Computed values

formula & space group & system & functional & result \\
\hline
orthorhombic RuPd₂Ni₃GeSi₂ & Amm2 & - & PET-OMat-S (machine-learned potential) & Hill shear modulus 64.58 GPa; Young's modulus E in the Hill approximation 174.1 GPa; highest Γ-point phonon frequency of the simulation cell 374.0 cm⁻¹; enthalpy of mixing ΔH_mix from the P6̄2m end members Pd₃Ni₃GeSi₂ and Ru₃Ni₃GeSi₂ 12.99 meV per atom; ν_H 0.348; polycrystalline P-wave velocity 5.592 km/s \\
hexagonal Pt₃Al₂(101̄0) surface & P6₃/mmc & film 9.3 angstroms in thickness & DFT-HSE06 & vacuum work function 4.5 eV \\